DFT results

With HSE, we obtain for Y2Cr2C3 (C2/m) (-2% biaxial strain in the (001) plane) a volume of 13 Å³ per atom.
Calculations on C6H18N8O6Te2 (P-1) with rVV10 yield a lowest optical phonon at the zone centre (negative if imaginary) of 25.73 cm⁻¹.
Calculations on barium strontium rhodium hydride (BaSrRhH5) (Imm2) (ε_[100] = +1.2%, uniaxial) with HSE yield a lattice constant a of 5.441 Å, a lattice constant b of 5.575 Å, a lattice constant c of 7.943 Å, a density of 4.589 g/cm³, a mean distance to the nearest neighbour of 1.962 Å and a shortest distance from Rh to its first shell of neighbours of 1.678 Å.
Calculations on intermetallic HfMo5 (Cmmm) (same cell size and shape as VMo5) with PET-OMat-S (machine-learned potential) yield a shear modulus (Hill average) of 109.1 GPa, a Young's modulus (Hill average) of 291.9 GPa, a Poisson's ratio (Hill average) of 0.337, a longitudinal speed of sound in a polycrystal of 6.124 km/s, a transverse speed of sound in a polycrystal of 3.035 km/s and an elastic Debye temperature of 407.8 K.
With r2SCAN+rVV10, we obtain for intermetallic Ni5Pd (P4/mmm) (spin polarization neglected) a volume of 11 Å³ per atom.
Calculations on Sn5HgSe6 (C2/m) with AM05 yield a calculated band gap of 0.0 eV.
Calculations on Sn2Zr2S7Se (P3m1) with GGA-PBEsol yield a hole mass (harmonic mean over directions) of 0.294 m_e.
Calculations on zinc-blende BeSe (F-43m) with PET-MAD-S 1.6 (machine-learned potential) yield a volume of 17 Å³ per atom.
Calculations on barium silver palladium antimonide (Ba2Ag2Pd2Sb3) (I-4m2) with r²SCAN yield a density of states within about 0.2 eV of the Fermi level of 0.192 states/eV per atom, a shear modulus (Hill average) of 25.82 GPa, a Young's modulus (Hill average) of 67.43 GPa, an elastic constant C11 of 98.18 GPa, an elastic constant C12 of 30.68 GPa and an elastic constant C13 of 40.80 GPa.
With rev-vdW-DF2, we obtain for tantalum gallium chloride (Ta2GaCl6) (C2/m) a formation energy of -1.2 eV per atom.
Calculations on zirconium tin oxide (ZrSnO4) (Pmm2) with GGA-PBEsol yield a calculated band gap of 2.1 eV.
With r²SCAN, we obtain for niobium molybdenum silicide (Nb3MoSi2) (Fmm2) a formation energy of -0.5 eV per atom.